Q: What does r2SCAN+rVV10 give for Lu$_2$Se$_2$S (space group No. 70)?
A: The 1/ε$_∞$ − 1/ε_0 entering the cooling rate is 0.0888.